PNbO4 (Cmmm) | DFT (PBE) (remark: doubtful) | density of states within about 0.2 eV of the Fermi level 0.082 states/eV per atom
SnMo3SeTe7 (P3m1) | rev-vdW-DF2 | density of states within about 0.4 eV of the Fermi level 0.267 states/eV per atom
MgNiO2 (R-3m), ε_biax = +2.4% in the (0001) plane | DFT (PBEsol) | electron effective mass 1.82 m_e
HfTaTi2O8 (Cmmm) | TPSS (remark: doubtful: it includes the strain energy of another functional's geometry) | formation energy -3.1 eV/atom
WMo (Cmmm), -4.5% (001) biaxial strain, out-of-plane dimension fixed | DFT (PBEsol) | mean distance to the nearest neighbour 2.598 Å | shortest distance from Mo to its first shell of neighbours 2.598 Å | longest distance from Mo to its first shell of neighbours 2.682 Å
Li2CuS2 (P-4m2), P-4m2 ordering, 33% unlike pairs | DFT (PBE) | lattice constant a 3.922 Å | lattice constant c 5.399 Å | density 2.830 g/cm³ | mean distance to the nearest neighbour 2.372 Å
dhcp palladium | DFT (PBE) | lowest optical phonon at the zone centre (negative if imaginary) 51.44 cm⁻¹
TiCoCuNi (P4mm) | DFT (PBEsol) | magnetic moment 0.0 μB/atom
ZrP2S6 (Fdd2), ε_biax = +2.4% in the (100) plane | GLLB-SC | hole mass (harmonic mean over directions) 1.706 m_e
CoCu3 (R-3m) | DFT (PBE) | magnetic moment 0.4 μB/atom
InBN2 (P3m1) | PET-OMAD-S (machine-learned potential) (remark: doubtful: the cell is unstable against strain in DFT) | elastic constant C11 104.5 GPa | elastic constant C12 244.0 GPa | elastic constant C13 110.1 GPa | elastic constant C33 546.0 GPa | elastic constant C44 62.23 GPa
Mg2SbSe2 (P6_3/mmc), using the Mg2SbTe2 cell parameters | PBE+D3(BJ) (remark: doubtful) | density of states within about 0.2 eV of the Fermi level 1.059 states/eV per atom
SRO (P4/mbm) | MACE-MPA-0 (machine-learned potential) | formation energy -1.9 eV/atom
Ge3Si5 (Pm), -1.6% uniaxial strain parallel to [100] | DFT (PBE) (remark: doubtful: the gap is so narrow that the bands may be crossed or inverted) | computed smallest direct gap 0.120 eV
half-Heusler TiPtGe, ε_biax = -0.5% in the (111) plane | hybrid DFT (HSE06) | computed smallest direct gap 2.583 eV
MgZnO2 (P3m1), +1.5% (0001) biaxial strain, out-of-plane dimension fixed | DFT (PBEsol) | lowest optical phonon at the zone centre (negative if imaginary) 133.1 cm⁻¹ | mean electronic relative permittivity 3.862